CdAt2 [I-42d, #122] by GGA-PBEsol => directional harmonic mean hole mass ⟨1/mh*⟩⁻¹ 0.381 m0, Hill-averaged shear modulus GH 5.04 GPa, Young's modulus (Voigt–Reuss–Hill average) 12.83 GPa, C11 12.95 GPa, C12 5.82 GPa
hexagonal mercury monoxide, +1.5% (10-10) biaxial strain, out-of-plane dimension fixed by HSE06+D3 (remark: doubtful) => directional harmonic mean hole mass ⟨1/mh*⟩⁻¹ 1.747 m0
cubic pyrochlore calcium pyrotantalate, +1.6% strain along [111], no Poisson relaxation by r²SCAN => directional harmonic mean hole mass ⟨1/mh*⟩⁻¹ 1.751 m0, strain energy per atom 2.965 meV atom⁻¹, longitudinal stress in uniaxial tension (+) or compression (−) 4.985 GPa
C5H13N3O3 [P-1, #2], (001) in-plane biaxial strain of -1% by r²SCAN+rVV10 (remark: doubtful) => directional harmonic mean hole mass ⟨1/mh*⟩⁻¹ 8.150 m0
potassium tetratitanate (K2Ti4O9) [C2/m, #12], under 12 GPa by r²SCAN (remark: doubtful) => directional harmonic mean hole mass ⟨1/mh*⟩⁻¹ 5.910 m0
As2S2Se [R-3m] by r²SCAN+D3(BJ) => directional harmonic mean hole mass ⟨1/mh*⟩⁻¹ 0.443 m0, Hill-averaged shear modulus GH 27.01 GPa, Young's modulus (Voigt–Reuss–Hill average) 66.69 GPa, C11 123.5 GPa, C12 37.98 GPa
Zn2CrAl3O8 [R-3m, #166] by r²SCAN (remark: doubtful) => directional harmonic mean hole mass ⟨1/mh*⟩⁻¹ 4.771 m0
Rb2Pb2AsP [R3m, #160], in the unit cell of Cs2Pb2AsP by r²SCAN+rVV10 => directional harmonic mean hole mass ⟨1/mh*⟩⁻¹ 0.489 m0